First-principles data

At the r2SCAN+SOC level, HgCaC4N4S4 [I-4] shows an E_form of -0.18 eV atom⁻¹.
According to TASK, Lu2Zn2AsSbO2 [P4mm] has a theoretical band gap Eg of 1.18 eV.
At the PBEsol level, HfMgAs2 [C2/m] shows an atomic volume of 20.1 Å³/atom.
According to LDA, Mg3BN3 [P4/mmm] (remark: doubtful: the gap is so narrow that the bands may be inverted) has an effective mass of electrons of 0.27 m₀.
At the PBEsol level, Au2Cs4SbP [Amm2] (remark: without LO-TO splitting) shows a top zone-centre optical mode of 307 cm⁻¹.
According to EV93, MgCaLi2Br4Cl2 [P1] (remark: doubtful) has an effective mass of electrons of 1.28 m₀.
According to r²SCAN, CsOsF6 [R-3m] has an E_form of -2.43 eV atom⁻¹.
According to r²SCAN, CuIr2Y2 [Immm] (-4.5% uniaxial strain along [010], other dimensions held) has an average nearest-neighbour interatomic distance of 2.655 Å, a shortest Y nearest-neighbour distance of 2.829 Å and a maximum first-shell Y–neighbour separation r_max of 3.511 Å.
According to HSE06, Cd3SSe2 [Cc] has an E_form of -0.77 eV atom⁻¹.
According to HSE03+SOC, W3Ta2HfC6 [P4mm] has a theoretical band gap Eg of 0.00 eV.
At the r²SCAN level, alpha-SnS (at 4.5 GPa) shows a maximum first-shell Sn–neighbour separation r_max of 2.635 Å and a (V − V0)/V0 of -11.46 %.
At the PET-MAD-S 1.6+D3(BJ) (machine-learned potential) level, Bi2STeF2 [P3m1] shows a bulk modulus of 37 GPa.